Computed values

## TiMoTe<sub>4</sub> (P-6m2)
r²SCAN results
remark: doubtful: it includes the strain energy of another functional's geometry
energy of formation: -0.5 eV per atom

## ordered Ta<sub>0.5</sub>Nb<sub>0.5</sub>C (P-6)
PET-OMat-S (machine-learned potential) results
energy of formation: -0.1 eV per atom

## Cu<sub>4</sub>AlVO<sub>6</sub> (F222)
GGA-PBE results
energy of formation: -1.2 eV per atom

## Ba<sub>2</sub>HfZrO<sub>6</sub> (P4/mmm)
LAK results
remark: doubtful: it includes the strain energy of another functional's geometry
energy of formation: -3.7 eV per atom

## Bi<sub>4</sub>O<sub>3</sub>S<sub>3</sub> (C2)
MACE-MPA-0+D3(BJ) (machine-learned potential) results
energy of formation: -0.9 eV per atom

## lead hafnate (P4mm)
GGA-PBEsol results
energy of formation: -2.7 eV per atom

## AuBiCl<sub>4</sub> (C2/m)
PBE+D4 results
energy of formation: -0.7 eV per atom

## Sc<sub>2</sub>Ge<sub>2</sub>Se<sub>5</sub> (P-3m1)
DFT-LDA results
energy of formation: -1.0 eV per atom